Simulation summary

When Cd2MgSe2Te (P3m1) is calculated with DFT (PBEsol), the energy of formation is -0.65 eV per atom.
We ran DFT (PBEsol) on Ti3Cr3C4 (P3m1) and found that its energy of formation is -0.26 eV per atom.
When BaRh2P2 (I4/mmm) is calculated with PET-MAD-S 1.6 (machine-learned potential), the energy of formation is -1.11 eV per atom.
We ran rev-vdW-DF2 on Ca2Ir4InGe3 (P-4m2) (remark: doubtful: it includes the strain energy of another functional's geometry) and found that its energy of formation is -0.54 eV per atom.
We ran HSE06+D3(BJ) on Ti2Pt2S6TeSe (P1) (remark: doubtful: it includes the strain energy of another functional's geometry) and found that its energy of formation is -0.94 eV per atom.
When C16H4F6P2Te2 (P-1) is calculated with r2SCAN+D3(BJ), the energy of formation is -0.27 eV per atom.
When Au3PSe4 (I-42m) is calculated with vdW-DF3-opt1, the energy of formation is 0.13 eV per atom.
When Co2Ir6Ni (Fmmm) is calculated with PET-OMat-S (machine-learned potential), the energy of formation is 0.03 eV per atom.
When Cd4SnSe5 (R-3m) is calculated with DFT (r2SCAN), the energy of formation is -0.60 eV per atom.
When Pd4AuCuSn4 (Pm) is calculated with r2SCAN+SOC (remark: doubtful: it includes the strain energy of another functional's geometry), the energy of formation is -0.33 eV per atom.
When CdHg5S2Te4 (P3m1) is calculated with DFT (PBEsol), the energy of formation is -0.16 eV per atom.
We ran DFT (r2SCAN) on Li3Ge (Fm-3m) and found that its energy of formation is -0.35 eV per atom.
When BeCu3S4 (P-43m) is calculated with DFT (r2SCAN), the energy of formation is -0.51 eV per atom.
We ran DFT (PBEsol) on Ca6Cd2N (Fm-3m) and found that its energy of formation is -0.46 eV per atom.
We ran rVV10 on MnTaSe3 (P2_1/m) and found that its energy of formation is -0.56 eV per atom.
When ZrTaNi2Au2Al2 (P3m1) is calculated with DFT (r2SCAN), the energy of formation is -0.47 eV per atom.
When AgCuHgHfS4 (I-4) is calculated with PET-OMAD-S (machine-learned potential), the energy of formation is -0.61 eV per atom.
When Ge3Sn3Se5Te (C2/m) is calculated with PET-OMAD-S (machine-learned potential), the energy of formation is -0.29 eV per atom.
When Ge5SnSe4Te2 (Pmm2) is calculated with DFT (LDA) (remark: doubtful: it includes the strain energy of another functional's geometry), the energy of formation is 0.01 eV per atom.
We ran DFT (PBEsol) on Al2B4NAs5 (Cm) and found that its energy of formation is -0.03 eV per atom.
When BiSF (P3m1) is calculated with r2SCAN+D3(BJ), the energy of formation is -1.39 eV per atom.
When NbMoS4 (P-3m1) is calculated with r2SCAN-L (remark: doubtful: it includes the strain energy of another functional's geometry), the energy of formation is -1.07 eV per atom.
We ran SevenNet-0 (machine-learned potential) on Rb2NbBr2I4 (I4/mmm) and found that its energy of formation is -1.23 eV per atom.
In experiments on TiNi3 (hexagonal, P63/mmc), the formation enthalpy is -139.3 kJ/mol (298 K). When TiNi3 (P6_3/mmc) is calculated with DFT (r2SCAN), the energy of formation is -0.46 eV per atom.